Calculated properties

InPt2Th2 (P4/mbm, No. 127) was studied in DFT-PBE, where its calculated band gap equals 0.00 eV.
wurtz-stannite ZnCu2GeTe4 was studied in DFT-HSE06, where its calculated band gap equals 0.57 eV.
Within r²SCAN+U, Fe2PbSi2O8 (P-3, No. 147) is found to have a calculated band gap of 3.21 eV.
ordered SiSe0.5S1.5 (P2_1, No. 4) was studied in r²SCANh, where its calculated band gap equals 4.04 eV.
Within DFT-HSE06, PtBi2O4 (C2/c, No. 15) is found to have a calculated band gap of 0.29 eV.
AgYSe2 (P2_12_12_1, No. 19) was studied in DFT-HSE06, where its calculated band gap equals 2.05 eV.
PbAgTeF (P4/nmm, No. 129) was studied in DFT-HSE06, where its calculated band gap equals 1.48 eV.
TaTl3O4 (Imm2, No. 44) was studied in DFT-HSE06, where its calculated band gap equals 3.55 eV.